Calculated properties

lanthanum tin silicide La8Sn2Si (No. 12) by DFT-r2SCAN -> unscreened plasma frequency 2.01 eV, root-mean-square Fermi velocity 2.22 ×10⁵ m/s, product of resistivity and mean free path 29.2 ×10⁻¹⁶ Ω m², ħω_p,min 1.89 eV, largest principal value of ω_p 2.23 eV, resistivity scaling figure of merit ρλ for the best axis 24.3 ×10⁻¹⁶ Ω m²
cobalt americium oxide CoAm2O4 (No. 2) by r2SCAN+U -> unscreened plasma frequency 1.63 eV, root-mean-square Fermi velocity 1.78 ×10⁵ m/s, product of resistivity and mean free path 52.9 ×10⁻¹⁶ Ω m², ħω_p,min 0.49 eV, largest principal value of ω_p 2.31 eV, resistivity scaling figure of merit ρλ for the best axis 27.0 ×10⁻¹⁶ Ω m²
lanthanum tantalum rhodium arsenide La2TaRh3As4 (No. 115) by DFT-r2SCAN -> unscreened plasma frequency 2.79 eV, root-mean-square Fermi velocity 3.90 ×10⁵ m/s, product of resistivity and mean free path 29.9 ×10⁻¹⁶ Ω m², ħω_p,min 1.08 eV, largest principal value of ω_p 3.33 eV, resistivity scaling figure of merit ρλ for the best axis 22.0 ×10⁻¹⁶ Ω m²
Y6MgAg5 (Immm) by DFT-r2SCAN -> unscreened plasma frequency 3.59 eV, root-mean-square Fermi velocity 4.48 ×10⁵ m/s, product of resistivity and mean free path 17.8 ×10⁻¹⁶ Ω m², ħω_p,min 3.42 eV, largest principal value of ω_p 3.68 eV, resistivity scaling figure of merit ρλ for the best axis 17.2 ×10⁻¹⁶ Ω m²
CuZnRhO4 (Imma) by r2SCAN+U -> unscreened plasma frequency 1.32 eV, root-mean-square Fermi velocity 1.59 ×10⁵ m/s, product of resistivity and mean free path 46.9 ×10⁻¹⁶ Ω m², ħω_p,min 0.98 eV, largest principal value of ω_p 1.78 eV, resistivity scaling figure of merit ρλ for the best axis 25.4 ×10⁻¹⁶ Ω m²
manganese iron germanide Mn2FeGe3 (No. 65) by DFT-r2SCAN -> unscreened plasma frequency 4.30 eV, root-mean-square Fermi velocity 5.32 ×10⁵ m/s, product of resistivity and mean free path 16.3 ×10⁻¹⁶ Ω m², ħω_p,min 2.48 eV, largest principal value of ω_p 6.17 eV, resistivity scaling figure of merit ρλ for the best axis 9.13 ×10⁻¹⁶ Ω m²
calcium cobalt antimonide CaCo4Sb12 (No. 204) by DFT-r2SCAN -> unscreened plasma frequency 2.19 eV, root-mean-square Fermi velocity 3.20 ×10⁵ m/s, product of resistivity and mean free path 37.3 ×10⁻¹⁶ Ω m², degree of transport spin polarisation 85 %
YNiIn4 (Cmcm) by DFT-r2SCAN -> unscreened plasma frequency 4.24 eV, root-mean-square Fermi velocity 6.77 ×10⁵ m/s, product of resistivity and mean free path 20.2 ×10⁻¹⁶ Ω m², ħω_p,min 3.21 eV, largest principal value of ω_p 5.03 eV, resistivity scaling figure of merit ρλ for the best axis 14.9 ×10⁻¹⁶ Ω m²
Mg2Pd4GaSn intermetallic (No. 166) by DFT-r2SCAN -> unscreened plasma frequency 6.34 eV, root-mean-square Fermi velocity 9.44 ×10⁵ m/s, product of resistivity and mean free path 11.9 ×10⁻¹⁶ Ω m², ħω_p,min 5.52 eV, largest principal value of ω_p 6.71 eV, resistivity scaling figure of merit ρλ for the best axis 10.6 ×10⁻¹⁶ Ω m²
La3Ru (Cmcm) by DFT-r2SCAN -> unscreened plasma frequency 2.66 eV, root-mean-square Fermi velocity 2.67 ×10⁵ m/s, product of resistivity and mean free path 20.1 ×10⁻¹⁶ Ω m², ħω_p,min 2.32 eV, largest principal value of ω_p 3.01 eV, resistivity scaling figure of merit ρλ for the best axis 17.1 ×10⁻¹⁶ Ω m²
Y2RuInC (P4/mmm) by DFT-r2SCAN -> unscreened plasma frequency 4.21 eV, root-mean-square Fermi velocity 5.05 ×10⁵ m/s, product of resistivity and mean free path 15.1 ×10⁻¹⁶ Ω m², ħω_p,min 3.91 eV, largest principal value of ω_p 4.77 eV, resistivity scaling figure of merit ρλ for the best axis 12.2 ×10⁻¹⁶ Ω m²
Cu3TeS4 (No. 31) by DFT-r2SCAN -> unscreened plasma frequency 1.89 eV, root-mean-square Fermi velocity 1.93 ×10⁵ m/s, product of resistivity and mean free path 29.1 ×10⁻¹⁶ Ω m², ħω_p,min 1.59 eV, largest principal value of ω_p 2.14 eV, resistivity scaling figure of merit ρλ for the best axis 24.1 ×10⁻¹⁶ Ω m²
neodymium palladium germanide NdPdGe2 (No. 63) by DFT-r2SCAN -> unscreened plasma frequency 4.54 eV, root-mean-square Fermi velocity 6.99 ×10⁵ m/s, product of resistivity and mean free path 17.5 ×10⁻¹⁶ Ω m², ħω_p,min 3.32 eV, largest principal value of ω_p 5.14 eV, resistivity scaling figure of merit ρλ for the best axis 14.2 ×10⁻¹⁶ Ω m²
thallium lead iridium oxide TlPbIrO4 (No. 74) by DFT-r2SCAN -> unscreened plasma frequency 1.13 eV, root-mean-square Fermi velocity 2.73 ×10⁵ m/s, product of resistivity and mean free path 122 ×10⁻¹⁶ Ω m², ħω_p,min 0.76 eV, largest principal value of ω_p 1.47 eV, resistivity scaling figure of merit ρλ for the best axis 75.1 ×10⁻¹⁶ Ω m²
BaNi3Sn2 (P63/mmc) by DFT-r2SCAN -> unscreened plasma frequency 4.25 eV, root-mean-square Fermi velocity 4.81 ×10⁵ m/s, product of resistivity and mean free path 14.1 ×10⁻¹⁶ Ω m², ħω_p,min 2.56 eV, largest principal value of ω_p 4.88 eV, resistivity scaling figure of merit ρλ for the best axis 10.9 ×10⁻¹⁶ Ω m²
cesium lead fluoride CsPb2F7 (No. 65) by DFT-r2SCAN -> unscreened plasma frequency 2.43 eV, root-mean-square Fermi velocity 4.27 ×10⁵ m/s, product of resistivity and mean free path 37.4 ×10⁻¹⁶ Ω m², ħω_p,min 1.60 eV, largest principal value of ω_p 3.33 eV, resistivity scaling figure of merit ρλ for the best axis 21.8 ×10⁻¹⁶ Ω m²